Compound & Case & Method & Remark & Net Al growth per cycle (200 °C) [atoms/nm²] & Net Cu growth per cycle (200 °C) [atoms/nm²] \\
\hline
thermal ALD of CuAl on Al/Cu-terminated η2-CuAl(001) (axes b < c < a) from [Cu(iPr-amd)]2, then AlH3(N(CH3)3) & doses: 10 Pa for 2 s then 100 Pa for 10 s, with 5 s purges, iPr-amd: N,N'-diisopropylacetamidinate & a mean-field microkinetic model on r2SCAN+rVV10//rev-vdW-DF2 (worse than guessing on published processes) & this model missed its lab check; growth from the precursor alone may be false; the precursor already loosens a ligand as it lands; the model has no sink for the precursor's carbon, so any that stays limits growth; the cycles deposit an excess of the co-reactant's metal, off the film's composition, with solid Al4C3 favoured; the co-reactant alone keeps depositing its own metal; not yet steady & 1000 & 1.1 \\